Q: What does PBE give for LuTaO4 in P2/c?
A: The shortest distance from Ta to another atom is 1.902 Å.